Simulation summary

Calculations on the reaction MoO2F2* + B* → MoO2F* + BF* on Mo(110) precovered with 23.2 B per nm² (surface cell area 1.12 nm²) with rev-vdW-DF2 yield a transition-state imaginary-mode wavenumber with immobile slab atoms, sign dropped of 297 1/cm and a net Bader charge on the adsorbate in the activated complex of -0.53 e.